{"formula": "F2I4Tl2U", "sg": "C2/m", "xc": "r2SCAN+U", "size of the spin moment per uranium atom with spin-orbit interaction included [Bohr magnetons]": 1.48, "total spin magnetic moment with spin-orbit coupling [μB per formula unit]": 1.91}
{"formula": "AsSc3Se2", "sg": "Immm", "xc": "DFT-r2SCAN", "B_0 [GPa]": 87}
{"formula": "PbPr2Zn5", "sg": "Cmcm", "xc": "DFT-r2SCAN", "formation enthalpy [eV atom⁻¹]": -0.46}
{"formula": "C12H24Cl2N4NiO18Sr2", "sg": "P-1", "xc": "r2SCAN+U+rVV10", "average Bader charge of Sr [e]": 1.72, "average Bader charge of Ni [e]": 1.35, "average Bader charge of C [e]": 0.99, "average Bader charge of O [e]": -1.26, "average Bader charge of N [e]": -1.30, "average Bader charge of H [e]": 0.53}
{"formula": "ordered Ta0.75Nb0.25Zn2", "sg": "P3m1", "xc": "DFT-r2SCAN", "reflectivity (450 nm) [%]": 48, "reflectivity (550 nm) [%]": 50, "reflectivity (633 nm) [%]": 59, "reflectivity (650 nm) [%]": 60}
{"formula": "KY(TeO3)2", "sg": "Pnma", "xc": "r2SCAN shifted to the HSE06 gap", "direct absorption onset at α = 1 μm⁻¹ [eV]": 4.61, "calculated absorption onset relative to the band gap [eV]": 0.37, "direct absorption onset at α = 10 μm⁻¹ [eV]": 4.86, "α_direct at λ = 589 nm [per μm]": 0.00, "photovoltaic efficiency limit of a 0.5 μm film from direct optical transitions [%]": 0.0}
{"formula": "C10H4ClNO2S2", "sg": "Pnma", "xc": "r2SCAN+rVV10", "effective electron mass in the b direction [m0]": 0.91, "electron effective mass along the c axis [m0]": 3.2}
{"formula": "ClLi6O5V", "sg": "F-43m", "xc": "DFT-r2SCAN", "m_e* [m0]": 8.20}
{"formula": "Zr3TiZn2", "sg": "P4/mmm", "xc": "DFT-r2SCAN", "zirconium 4d occupation number per atom": 3.4, "normalized first moment of the occupied Zr 4d projected density of states about E_F [eV]": -1.43, "titanium 3d occupation number per atom": 2.9, "normalized first moment of the occupied Ti 3d projected density of states about E_F [eV]": -0.96, "zinc 3d occupation number per atom": 9.9, "normalized first moment of the occupied Zn 3d projected density of states about E_F [eV]": -7.16}
{"formula": "NdIrIn2", "sg": "Cmcm", "xc": "DFT-r2SCAN", "g(E_F) [per eV per atom]": 0.61}
{"formula": "FeO6RhSr3", "sg": "R-3c", "xc": "r2SCAN+U", "band gap pressure coefficient [meV/GPa]": 7.3, "calculated bandgap volume deformation potential α_V [eV]": -0.92, "calculated hydrostatic deformation potential of the lowest direct gap (dE/d ln V) [eV]": -0.92, "volume scaling exponent of the magnetic moment": 0.01, "B [GPa]": 127}
{"formula": "Fe3Ge2Y", "sg": "C2/m", "xc": "DFT-r2SCAN", "yttrium 4d occupation number per atom": 2.2, "normalized first moment of the occupied Y 4d projected density of states about E_F [eV]": -2.49, "iron 3d occupation number per atom": 6.8, "normalized first moment of the occupied Fe 3d projected density of states about E_F [eV]": -2.68, "germanium 4s occupation number per atom": 1.4, "normalized first moment of the occupied Ge 4s projected density of states about E_F [eV]": -9.43}
{"formula": "Sr2FeAlO6", "sg": "Fm-3m", "xc": "r2SCAN+U", "net spin moment [μB/atom]": 0.00}
{"formula": "Ga3PtRh2Sc3", "sg": "P-62m", "xc": "DFT-r2SCAN", "volume-specific absorption cross-section σ_abs/V of a small sphere in H₂O (400–700 nm) [μm²/μm³]": 15, "volume-specific absorption cross-section σ_abs/V of a small sphere in H₂O (700–1350 nm) [μm²/μm³]": 6.3}
{"formula": "Ag5MnTe6", "sg": "C2/m", "xc": "r2SCAN+rVV10", "mean atomic volume [A^3/atom]": 24.3}
{"formula": "La8Pd5Rh", "sg": "I-4", "xc": "DFT-r2SCAN", "formation enthalpy [eV atom⁻¹]": -0.72}